Simulation summary

LaPt4In (F-43m) by r2SCAN+rVV10 → atomic volume 18.8 Å^3/atom